Computed values

When KRbLaYTe3S [Pm] is calculated with r²SCAN, the mean distance from Te to its 6 nearest neighbours is 3.358 Å and the mean distance from S to its 6 nearest neighbours is 3.277 Å.
When Y6Si3TeS2 [C2/m, no. 12] is calculated with r²SCAN, the mean distance from Te to its 6 nearest neighbours is 2.989 Å and the mean distance from S to its 6 nearest neighbours is 2.863 Å.
When Pb6S2TeSe3 [Cm, no. 8] is calculated with HSE, the mean distance from Te to its 6 nearest neighbours is 3.194 Å and the mean distance from Se to its 6 nearest neighbours is 3.092 Å.
We ran GGA-PBEsol on Sn2Ge3Se2Te3 [Cm] and found that its mean distance from Te to its 6 nearest neighbours is 3.021 Å.
We ran r²SCAN on MgPb2SnTe3S [Pm] and found that its mean distance from Te to its 6 nearest neighbours is 3.245 Å and its mean distance from S to its 6 nearest neighbours is 3.012 Å.